formula  space group  system  functional  defect formation energy [eV]
ordered Ga1.5Al0.5NAs  P3m1  neutral As vacancy (VAs) (next to 3 Al and 1 Ga), 32-atom cell, chemical potentials of the pure elements  PET-OMAD-S (machine-learned potential)  1.39